DFT results

crystal  space group  case  theory  remark  result
tetragonal BaWO$_{4}$  -  +1% equibiaxial strain in (100)  SevenNet-0 (machine-learned potential)  -  energy relative to the unstrained cell 0.728 meV/atom; mean in-plane stress, positive in tension 0.663 GPa
Fe$_{2}$In  No. 164  keeping the Fe$_{2}$Al lattice  LDA+SOC  -  net magnetic moment 1.40 μB/atom
FePd$_{4}$Ni$_{4}$  No. 139  -1.5% equibiaxial strain in (110)  PBEsol+DMFT  -  largest lasting moment of a d shell in the paramagnet 2.909 μB; largest instantaneous moment of a d shell 3.032 μB
TlAgMnSnBr$_{6}$  No. 146  -  PBEsol  -  formation energy -0.75 eV/atom
CaNi$_{4}$Sb$_{2}$  No. 166  -  HISS  -  density of states within about 0.2 eV of the Fermi level 0.363 states/eV per atom
TaTi$_{2}$S$_{2}$Se$_{4}$  No. 8  -1.5% biaxial strain parallel to (001), zero out-of-plane strain  r2SCAN+D3(BJ)  -  mean distance to the nearest neighbour 2.471 Å; shortest distance from Ta to its first shell of neighbours 2.423 Å; longest distance from Ta to its first shell of neighbours 2.579 Å
Hf$_{2}$Zr$_{2}$Al$_{3}$  No. 191  +2% biaxial strain parallel to (0001), zero out-of-plane strain  MACE-MPA-0 (machine-learned potential)  -  energy relative to the unstrained cell 11.84 meV/atom; mean in-plane stress, positive in tension 4.601 GPa
SrAuSe$_{2}$  No. 12  -  PBEsol  doubtful: the cells may differ in a second way, such as a distortion that only some of them made, so their differences needn't come from the stated change  volume 25.4 Å³/atom
Mg$_{2}$ScSbO$_{6}$  No. 146  -  PBEsol  -  static dielectric constant 12.8
TiFe$_{3}$Al$_{2}$  No. 123  -  HSE06  doubtful: it includes the strain energy of another functional's geometry  formation energy -0.01 eV/atom
C2F6Br5SeTa  Cmc21  -  r2SCAN+D3(BJ)  doubtful  hole mass (harmonic mean over directions) 3.026 m_e
NbW$_{3}$S$_{4}$Se$_{4}$  No. 44  +2% [001] uniaxial strain  rVV10  -  density of states within about 0.4 eV of the Fermi level 0.335 states/eV per atom; energy relative to the unstrained cell 4.300 meV/atom; uniaxial stress, positive in tension 3.244 GPa